Calculated properties

C3H6N8 (space group P-1) (at 1 GPa) was studied in r2SCAN+D3(BJ), where its longest distance from C to its first shell of neighbours equals 1.387 Å and its change in volume equals -4.069 %.

C₂N₂S₂Se (space group Pnma) was studied in r2SCAN+D3(BJ), where its longest distance from C to its first shell of neighbours equals 1.163 Å.

Within HSE06+D3, C₆H₈N₂O₂ (space group P2₁/c) (at 2 gigapascals) is found to have a longest distance from C to its first shell of neighbours of 1.471 Å and a change in volume of -10.06 %.

C₁₉Cr₂Fe₃O₁₉Sb₂ (space group P1̄) (uniaxially strained by -2% along [010]) was studied in r2SCAN+rVV10, where its longest distance from C to its first shell of neighbours equals 1.148 Å and its mean transverse strain equals 0.423 %.

Within r2SCAN+D3(BJ), C₁₆H₆F₄N₂O₂ (space group P2₁/c) (at 6 gigapascals) is found to have a longest distance from C to its first shell of neighbours of 1.474 Å and a change in volume of -16.99 %.

Within r2SCAN+D3(BJ), C₁₈H₁₂N₂O₂ (space group C2) (at 2 gigapascals) is found to have a longest distance from C to its first shell of neighbours of 1.453 Å and a change in volume of -11.51 %.

C₁₂H₄F₄Cl₂O₂ (space group P1̄) (at 2 gigapascals) was studied in r2SCAN+D3(BJ), where its longest distance from C to its first shell of neighbours equals 1.386 Å and its change in volume equals -11.39 %.

Zr₃PbC (space group Cmcm) was studied in DFT-r2SCAN, where its longest distance from C to its first shell of neighbours equals 2.345 Å.

Within HSE06+D3, C8O4Te2 (space group Pnnm) (+3% biaxial strain in the (001) plane) is found to have a longest distance from C to its first shell of neighbours of 1.489 Å.

Within DFT-r2SCAN, carbon (space group C2/m) (uniaxially strained by -0.5% along [100]) is found to have a longest distance from C to its first shell of neighbours of 1.585 Å and a mean transverse strain of 0.030 %.

Within HSE06+D3, C₂₀H₁₈ (space group C2) (+3.6% biaxial strain parallel to (001)) is found to have a longest distance from C to its first shell of neighbours of 1.507 Å and a strain normal to the (001) plane of -4.749 %.

Within r2SCAN+D3(BJ), C₈H₁₂N₄ (space group P1̄) (at 2 gigapascals) is found to have a longest distance from C to its first shell of neighbours of 1.527 Å.

Within DFT-r2SCAN, W₂Si₃C₅ (space group Imm2) (uniaxially strained by +1.5% along [010]) is found to have a longest distance from C to its first shell of neighbours of 2.196 Å and a mean transverse strain of -0.445 %.

Within DFT-PBEsol, Co₅GaC₂ (space group Immm) (-0.5% biaxial strain parallel to (001)) is found to have a longest distance from C to its first shell of neighbours of 2.158 Å and a strain normal to the (001) plane of 0.627 %.

Within DFT-r2SCAN, CSi₄ (space group Imm2) (+4.5% biaxial strain parallel to (001)) is found to have a longest distance from C to its first shell of neighbours of 2.089 Å and a strain normal to the (001) plane of -3.204 %.

C3Si (space group Pmma) was studied in DFT-HSE06, where its longest distance from C to its first shell of neighbours equals 1.823 Å.

C8H6Se2 (space group P21/c) (at 3 GPa) was studied in r2SCAN+D3(BJ), where its longest distance from C to its first shell of neighbours equals 1.425 Å and its change in volume equals -14.12 %.

Within r2SCAN+D3(BJ), C₁₀H₁₆N₂O₂ (space group P1̄) (at 1 gigapascals) is found to have a longest distance from C to its first shell of neighbours of 1.398 Å and a change in volume of -5.859 %.

Co2C (space group Pnnm) (+1.6% uniaxial strain along [001]) was studied in DFT-r2SCAN, where its longest distance from C to its first shell of neighbours equals 1.899 Å and its mean transverse strain equals -0.510 %.

Within HSE06+D3, C₂H₇N₃O₂ (space group P1̄) is found to have a longest distance from C to its first shell of neighbours of 1.095 Å.

Within HSE06+D3, C₁₆H₂Br₂F₁₀N₄ (space group P1̄) (at 2 gigapascals) is found to have a longest distance from C to its first shell of neighbours of 1.544 Å.

Within HSE06+D3, C₆H₁₆O₄P₂ (space group P1̄) (at 8 gigapascals) is found to have a longest distance from C to its first shell of neighbours of 1.093 Å and a change in volume of -22.49 %.

C7H6Cl4N2O2 (space group Cc) (at 4 GPa) was studied in HSE06+D3, where its longest distance from C to its first shell of neighbours equals 1.554 Å and its change in volume equals -16.88 %.

Within r2SCAN+D3(BJ), C₁₀H₄Cl₄N₂O₂ (space group C2/c) (at 6 gigapascals) is found to have a longest distance from C to its first shell of neighbours of 1.457 Å and a change in volume of -20.23 %.

C₆H₂B₂Cl₂O₄ (space group P1̄) (at 2 gigapascals) was studied in HSE06+D3, where its longest distance from C to its first shell of neighbours equals 1.390 Å and its change in volume equals -13.16 %.

C4H16Cl6N2Pt (space group Immm) (at 4 GPa) was studied in HSE06+D3, where its longest distance from C to its first shell of neighbours equals 1.085 Å and its change in volume equals -20.48 %.

Within DFT-HSE06, aluminum tetraoxycarbide (space group Cmc2₁) (+2% biaxial strain parallel to (001)) is found to have a longest distance from C to its first shell of neighbours of 1.971 Å and a strain normal to the (001) plane of -1.697 %.

C6H6F8O6 (space group C2/c) (at 1 GPa) was studied in rVV10, where its longest distance from C to its first shell of neighbours equals 1.381 Å and its change in volume equals -6.116 %.

Within r2SCAN+D3(BJ), C₅H₅NTe₃ (space group P1̄) (+1.2% biaxial strain parallel to (001)) is found to have a longest distance from C to its first shell of neighbours of 1.486 Å and a strain normal to the (001) plane of -1.217 %.

carbon ditelluride (space group Pbcn) (at 0.5 gigapascals) was studied in r2SCAN+D3(BJ), where its longest distance from C to its first shell of neighbours equals 1.904 Å and its change in volume equals -5.992 %.

Within HSE06+D3, CF2OS (space group P21/c) (-2.25% biaxial strain in the (010) plane) is found to have a longest distance from C to its first shell of neighbours of 1.188 Å.

C₆H₄ClNO₂ (space group P1̄) (at 1.5 gigapascals) was studied in HSE06+D3, where its longest distance from C to its first shell of neighbours equals 1.470 Å and its change in volume equals -9.026 %.